Simulation summary

freestanding ZrO2 membrane with (110) faces and 6 cation layers, derived from the tetragonal P42/nmc polymorph, indices for (a, b, c) = (3.6, 3.6, 5.2) Å, 1 NH3(ads) per 26 Å² on each side; PBEsol on r2SCAN+rVV10 geometries (remark: not checked against measurements); energy of the parent bulk crystal relative to the bulk monoclinic (P21/c) phase 78.7 meV per cation
free-standing Hf0.5Zr0.5O2 slab (parent phase: polar orthorhombic Pca21, orientation: (001), cation layers: 6), polar c axis, alternating Hf and Zr planes, 1×2 supercell, 1 F⁻ adsorbed on the positive surface and 1 O replaced by F on the negative surface per 53 Å² cell; LDA on r2SCAN+rVV10 geometries (remark: not checked against measurements); energy of the parent bulk crystal relative to the bulk monoclinic (P21/c) phase 43.9 meV per cation; E_vac at the face with positive polarisation charge referenced to E_vac at the face with negative polarisation charge -0.10 eV
a free-standing (110) film of 6 cation layers cut from tetragonal (P42/nmc) HfO2, indexed on a 3.6 × 3.6 × 5.2 Å cell, in-plane lattice relaxed, with areas as cut, bare, held to its symmetry; LDA on r2SCAN+rVV10 geometries (remark: not checked against measurements); energy of the parent bulk crystal relative to the bulk monoclinic (P21/c) phase 114.6 meV per cation